Computed values

ZnInGaSe3Te (P1, #1), +2.4% [100] uniaxial strain, lateral dimensions fixed / PBEsol+D3(BJ) / hole mass (harmonic mean over directions): 0.293 m_e
Mo4SeTe7 (P3m1, #156) / r²SCAN+rVV10 / formation energy: -0.3 eV/atom
CsHTe (P21/m), at 2 GPa / HSE06 / computed smallest direct gap: 2.358 eV
Nb3TaMo4 (P4/mmm) / HSE06 / formation energy: -0.2 eV/atom
ScRh5Sb (P4/mmm, #123) / PBEsol+SOC / formation energy: -0.4 eV/atom
GeSi7C2 (Imm2), +1.5% shear strain between [010] and [001] / r2SCAN / density of states within about 0.2 eV of the Fermi level: 0.051 states/eV per atom / energy relative to the unstrained cell: 1.238 meV/atom / shear stress: 1.676 GPa
In4C3 (R-3m, #166) / r2SCAN / density of states within about 0.2 eV of the Fermi level: 0.026 states/eV per atom
LuPd4 (I4/m, #87) / PBEsol / formation energy: -0.7 eV/atom
Hf4Ni (Ibam, #72) / PET-OMat-S (machine-learned potential) / shear modulus (Hill average): 31.16 GPa / Young's modulus (Hill average): 85.17 GPa / Poisson's ratio (Hill average): 0.367 / longitudinal speed of sound in a polycrystal: 3.387 km/s / transverse speed of sound in a polycrystal: 1.555 km/s / elastic Debye temperature: 192.5 K
LaPd6Bi (P4/mmm, #123) / HSE06 / density of states within about 0.2 eV of the Fermi level: 0.239 states/eV per atom
Ga5Al2As5Sb2 (R3m, #160), +3% uniaxial strain parallel to [0001] / r2SCAN / energy relative to the unstrained cell: 8.329 meV/atom / uniaxial stress, positive in tension: 3.637 GPa
MnTe2 (Fd-3m, #227) / r²SCAN+rVV10 / formation energy: -0.4 eV/atom; vs measured: MnTe2 (Pa-3): formation enthalpy = -30 kcal/mol (298 K)
Tl4SSe (C2/m, #12) / LDA / density of states within about 0.2 eV of the Fermi level: 0.094 states/eV per atom
Ta3Co7FeAl (P3m1, #156) / r2SCAN / density of states within about 0.4 eV of the Fermi level: 1.019 states/eV per atom / spin polarisation near the Fermi level: -23.08 % / largest spin moment on one atom: 2.642 μB
Sr3GeO (Pnma), +1.2% uniaxial strain along [010] / evGW0@r²SCAN (remark: doubtful: the k-mesh, or the interpolation on it, may be too coarse) / computed smallest direct gap: 0.783 eV
CrPt5 (Pm, #6), +2.4% uniaxial strain parallel to [010] / HSE06 / volume: 15 Å³/atom